{"compound": "SrCa3Rh6Mg2", "space_group": "R3m", "method": "PET-OMat-S (machine-learned potential)", "bulk modulus [GPa]": 85}
{"compound": "Ti₃Cr₂", "space_group": "R-3m", "method": "DFT-LDA", "lowest optical phonon at the zone centre (negative if imaginary) [cm⁻¹]": 175.6}
{"compound": "Rb₂SeBr₄I₂", "space_group": "C2/m", "method": "GGA-PBEsol", "static dielectric constant": 10.3}
{"compound": "Ag2HgGeS2Te2", "space_group": "C2", "method": "HSE", "theoretical band gap [eV]": 0.76}
{"compound": "Mg₂Hg₅S₇", "space_group": "R3m", "system": "+1.5% shear strain between [0001] and [1-100]", "method": "GGA-PBEsol", "energy relative to the unstrained cell [meV/atom]": 0.242, "shear stress [GPa]": 0.211}
{"compound": "CsBiS₂", "space_group": "R3m", "method": "SCAN", "theoretical smallest direct gap [eV]": 1.784, "observed": "CsBiS2 (β, CsSbS2 type, P21/c): band gap 1.43 eV"}
{"compound": "LaSc₂In₂N₅", "space_group": "Imm2", "method": "GGA-PBEsol", "remark": "doubtful", "mean electronic relative permittivity": 10.49, "long-wavelength refractive index (mean over directions)": 3.239}
{"compound": "L12 FePt₃", "system": "+3% uniaxial strain along [110], other dimensions held", "method": "GGA-PBEsol", "remark": "not the ground state", "theoretical band gap [eV]": 0.00}